{"compound": "BHN(C(CH3)(NCH3))(CH3)* on Ru(0001)", "method": "r2SCAN+rVV10//rev-vdW-DF2", "remark": "the same calculation in rev-vdW-DF2 missed its lab check", "ΔE_form (ref. BH3(g), NH3(g), CH4(g), H2(g)) [eV]": 0.38}
{"compound": "CCHCHC adsorbed on Rh(211)", "method": "r2SCAN+rVV10//rev-vdW-DF2", "remark": "the same calculation in rev-vdW-DF2 missed its lab check; the slab's lower magnetic state isn't used", "formation energy w.r.t. CH4(g) + H2(g) [eV]": 4.01}
{"compound": "tmm adsorbed on Mo(111)", "system": "tmm: trimethylenemethane", "method": "r2SCAN+rVV10//rev-vdW-DF2", "remark": "the same calculation in rev-vdW-DF2 missed its lab check", "formation energy w.r.t. CH4(g) + H2(g) [eV]": 2.46}
{"compound": "amorphous InGaZnO4 containing one interstitial O2 molecule", "system": "at a site beside a void where it rests at charge 0 as a triplet O2 molecule, with O bonded to no metal, and O bonded to no metal, Fermi level at the conduction band minimum, against O2 gas", "method": "DD-PBE0", "remark": "a learned potential made the glass; not checked against measurements, and a related check on crystals missed; without dispersion; one site in one model; includes a lasting rearrangement of the glass", "energy required to form the defect in charge state -1 [eV]": -0.56, "energy required to form the defect in charge state -2 [eV]": -1.35}